According to r2SCAN+rVV10, Pnnm PtGe2(010) on I4/mcm Ta2Ni(101) has a work of separation of 4.06 J/m², a shortest distance across of 2.29 Å and a contact potential of 0.131 eV.

According to r2SCAN+rVV10 with HSE06 band edges, yttrium dititanate (110) with a CuBSe2(110) overlayer has a valence offset (film less substrate) of 3.47 eV and a conduction offset (film less substrate) of 1.32 eV.

At the r2SCAN+rVV10 level, the cobalt disilicide (111)/ML MoSi2N4 contact shows a unrelaxed work of separation of 0.328 J/m², a spacing of 3.36 Å, a work function of the contact of 5.14 eV and a change of vacuum level on adding the sheet of -0.372 eV.

According to r2SCAN+rVV10 with HSE06 band edges, the platinum(111)/BaMg2Sb2(0001) interface (remark: this method failed a lab check: a barrier's change between two metals on one substrate) has an electron barrier of 0.468 eV and a hole barrier of 0.698 eV.